Computed values

When In vacancy at the P-type core of the pure-edge Lomer dislocation in InP (indium phosphide) (No. 216) (Burgers vector 1/2⟨110⟩, line along ⟨110⟩, glide plane (001), core structure: 5/7 ring, one defect per 16.7 Å of line) is calculated with r²SCAN (remark: the crystal between the cell's cores is strongly sheared; a neighbour fills the vacancy at the core or in the bulk), the distance of its best site from the core's centre (charge +1) is 3.4 Å.